First-principles data

Au4In2SnSb (space group I4/mmm), (100) surface, 8.4 Å film by DFT-HSE06 (remark: doubtful) => DOS within ~0.2 eV of E_F 0.335 states/eV per atom
TiY8 (space group I4/mmm) by DFT-HSE06 => DOS within ~0.2 eV of E_F 1.211 states/eV per atom
Sn2Se3 (space group P-3m1), sheet, 1 layer by DFT (LDA) => DOS within ~0.2 eV of E_F 0.402 states/eV per atom
YRuSb2 (space group P4/nmm) by SOGGA => DOS within ~0.2 eV of E_F 0.412 states/eV per atom
Cu2Al3 (space group P-3m1), (11-20) surface, 4.1 Å film by DFT-PBEsol => DOS within ~0.2 eV of E_F 0.341 states/eV per atom
(11-20) NiCo3Ir surface (space group R3m), 7.7 Å slab by DFT-PBEsol => DOS within ~0.2 eV of E_F 1.293 states/eV per atom, electron spin polarization in an energy window around E_F -41.54 %, maximum local spin moment 1.925 μB
Mn5FeCo6 (space group Cmmm), (010) surface, 6.0 Å film by HISS => DOS within ~0.2 eV of E_F 0.176 states/eV per atom, electron spin polarization in an energy window around E_F 23.06 %, maximum local spin moment 4.024 μB
(100) In2La4O surface (space group I4/mmm), 12.2 Å slab by DFT-PBEsol => DOS within ~0.2 eV of E_F 1.063 states/eV per atom
Sn2Co, slab model of the (100) surface, thickness of about 13 Å, with substitution of the outermost Sn by Ge by HSE12s => DOS within ~0.2 eV of E_F 0.423 states/eV per atom
Zn2AuCa, slab model of the (010) surface, thickness: approx. 10 Å, indexing: ordered cell by DFT-r2SCAN => DOS within ~0.2 eV of E_F 0.534 states/eV per atom
(11-20) θ-TaN surface, 7.3 Å slab by DFT-r2SCAN => DOS within ~0.2 eV of E_F 0.501 states/eV per atom
Sc2MgBr6 (space group C2/m), 2D sheet, 1 monolayer by HSE06+D3(BJ) => DOS within ~0.2 eV of E_F 0.480 states/eV per atom